Simulation summary

We ran r²SCAN on HSE06 geometries on a Ni(Zn) center in B4 ZnO (charge 0, spin 1, about Cs symmetry, nucleus: O with 4 Zn at 1.97 to 1.98 Å, 4.97 Å from the atom with the most spin, mean of 2 alike) (remark: in a test radical the isotropic part was over 25% off the all-electron value) and found that its ¹⁷O isotropic hyperfine coupling constant is -0.83 MHz and its anisotropic part b of the ¹⁷O hyperfine interaction (A∥ = a_iso + 2b) is -0.29 MHz. When Mn_Ni at the Σ5 (210)[001] STGB of CsCl-type NiAl (most stable site, solute coverage of 1 atom per 0.73 nm²) is calculated with r2SCAN meta-GGA, the nearest Ni neighbour distance from the Mn solute is 2.42 Å, the nearest Al neighbour distance from the Mn solute is 2.53 Å, the Hirshfeld magnetic moment of the Mn solute is 3.45 μB and the Mn solute Voronoi volume is 13.0 Å^3. When an In atom (bonded to 6 O at 2.11 to 2.29 Å) in amorphous indium gallium zinc oxide with an atomic ratio of In:Ga:Zn = 2:1:1 (quenched sample no. 8, free of defects) is calculated with r2SCAN meta-GGA (remark: such values missed their lab check, which had only other elements; a learned potential made the glass), the C_Q(¹¹⁵In) is 240 MHz and the quadrupolar asymmetry is 0.61. We ran r2SCAN meta-GGA on substitutional S on the C site at the C-core 90° Shockley partial in SiC (space group F-43m, No. 216) (Burgers vector 1/6⟨112⟩, line along ⟨110⟩, glide plane (111), core structure: glide set, with the double-period reconstruction, one defect per 12.3 Å of line) and found that its shortest bond length of S at the dislocation core in the +2 charge state is 2.20 Å, its Loewdin partial charge of the sulfur atom at the dislocation core, for overall defect charge +2 is -0.02 e, its lowest-energy site to core center distance (q = +2) is 2.5 Å and its excess Voronoi cell volume in the defect-free core at its preferred segregation site (charge state +2) is 7.3 %. When Si(Ge)–Si(Ge) in Ge-I (charge state 0, D3d symmetry, experimental lattice parameters) is calculated with r2SCAN meta-GGA, the Si-Si bond distance at the defect in a 64-site cell with one k-point is 2.372 Å and the net integrated spin magnetization is 0 μB. When a ZrSi2(100) slab (space group Cmcm, No. 63) (C49 structure, axes c < a < b, 16.6 Å slab relaxed in the 1×1 cell, cut through an atomic plane whose atoms are split between the two faces, 1 Zr + 1 Si per cell outermost on one face and 1 Zr + 3 Si per cell on the other, face with 1 Zr + 1 Si per cell outermost, Si atom 0.68 Å below the outermost atom) is calculated with r2SCAN meta-GGA (remark: r2SCAN probably overstates the clean faces' magnetism), the vertical shift from the bulk lattice site (positive towards the vacuum) is 1.12 Å, the in-plane shift Δr_∥ from the bulk lattice site is 2.21 Å, the net Bader charge is -0.10 e, the nearest-neighbor Si-Si distance is 2.394 Å and the atomic moment μ_at is 0.00 μB. When a neutral N atom on Si's site in otherwise bare Si(001)-2×1 surface with a full top layer of As atoms (2.36 nm² surface cell) is calculated with r²SCAN+rVV10 (remark: includes a rearrangement of the surface; the dopant has lost some of that site's bonds), the mean bond length of N to its host neighbors in the third layer, inter-row site is 1.84 Å. We ran r²SCAN+rVV10 on a bilayer of H-WSeTe (Te-W-Se from the bottom) on H-WSeTe (Se-W-Te from the bottom) sliding from AbA BcB to AbA CaC stacking (stacking written from the bottom layer up, anion sites capitalized) (remark: not checked against measurements) and found that its energy barrier per unit area for interlayer sliding is 1.395 meV/Å^2, its maximum lateral force per unit area during interlayer sliding is 357 MPa, its monolayer (1L) 2D stiffness C11 is 114.2 N/m and its monolayer (1L) 2D stiffness C12 is 19.6 N/m. When the reaction RuCp2* → Ru(Cp)* + (Cp)* on Al-terminated RuAl(100) precovered with 14.9 Al per nm² (1.61 nm² cell) is calculated with optB88-vdW//rev-vdW-DF2 (remark: the same calculation in rev-vdW-DF2 missed its lab check on clean surfaces' barriers; the layer is metastable; DFT didn't follow the whole path), the transition-state energy relative to the adsorbed reactant is 0.09 eV and the transition-state energy referenced to the vapor-phase reactant is -0.73 eV. When interstitial S (S(i)) diffusion in RhAl (space group Pm-3m, No. 221) (p(H2S) = p(H2) = 1 bar, assuming a dilute solution and no compound formation) is calculated with RPBE + harmonic transition-state theory on rescaled r²SCAN geometries and vibrations (remark: not checked against measurements; the small cell strains the interstitial, raising its energy; the small cell strains the saddle, raising its energy), the log₁₀[Φ/(atoms m⁻¹ s⁻¹)] at 100 °C is -61.2, the log₁₀[Φ/(atoms m⁻¹ s⁻¹)] at 400 °C is -25.1 and the log₁₀[Φ/(atoms m⁻¹ s⁻¹)] at 800 °C is -8.2. We ran r²SCAN-D4//ωB97X-D3(BJ) on the gas-phase oxidative addition of CH3CH2I to Rh(Me-amd)(CO), giving Rh(Me-amd)(C2H5)I(CO) (Me-amd: N,N'-dimethylacetamidinate) (remark: the same calculation in ωB97M-V missed its lab check on activation energies; backside and radical paths weren't searched) and found that its enthalpy of activation at 298 K (singlet pathway, from separated reactants) is -66.5 kJ/mol. When V(O)–F(O) in α-quartz SiO2 (space group P3221, No. 154) (total magnetic moment 1 μB for q = 0 and 0 μB for q = -1, metastable configuration at q = -1) is calculated with DD-r²SCAN, the offset ΔQ of the potential energy curve minima for charge states 0 and -1 is 2.63 amu^½ Å and the largest atomic displacement between the 0 and -1 charge states is 0.33 Å. When the reaction Si-Si + HBr → Si-Br + H-Si of one molecule with one Si-Si bond in glassy SiO_x at x = 1.75 (Si40O70 structural model) (one bond selected for low TS energy, r = 2.32 Å, CN(attacked Si) = 3 O + 1 Si, CN(leaving Si) = 3 O + 1 Si, angles to the bond at the leaving atom 104°, 114° and 115°) is calculated with r²SCAN+rVV10 (remark: not checked against measurements; the glass is a bond-switching model), the energy of the unreacted molecule adjacent to the bond vs. the isolated molecule and guest-free glass is -0.41 eV. We ran r2SCAN meta-GGA on a C vacancy near the interface of Al2O3 on 4H-SiC(0001) (1.4 Å into the 4H-SiC from interface 1, the Si face, (0001), of 4H-SiC against Al2O3, at a site bonded to 4 Si, Fermi level at the VBM of 4H-SiC, against graphite) (remark: one site in one model; the defect moves or rebonds away from this site; not converged with the cell's size; not checked against measurements) and found that its E^f (q = +4) is 1.91 eV and its E^f (q = +3) is 1.72 eV. We ran r²SCAN on r²SCAN+rVV10 geometries on a freestanding ZrO2 membrane with (100) faces and 6 cation layers, derived from the polar oIII polymorph (Pca2_1) (c as the polar axis, adsorbate-free 1×2 supercell of area 51 Å² containing 2 Ga_Zr and 1 V_O, dopants in the second cation layer from the surface) (remark: the same calculation in r2SCAN+rVV10 missed its lab check; includes the doped film's leaving its phase; the doped film is only metastable with the dopants in the middle) and found that its E_seg of Ga from mid-film, negative = favorable is -0.636 eV per Ga. When a single Mn adatom on Cu(100) with both in-plane lattice constants reduced by 1.5% is calculated with r²SCAN+rVV10 (remark: this method missed its lab check on metal adatoms), the energy change on adsorbing an isolated atom on the surface (negative if bound) is -2.831 eV.